Simulation summary

formula & symmetry & functional & result \\
\hline
KNbI₃Br₃ & R3m & DFT-HSE06 & computed band gap 1.26 eV \\
Ra2YTaO6 & Fm-3m & PBEsol, at 300 K with vibrations & volume at 300 K with vibrations by PBEsol 15.42 Å³ per atom \\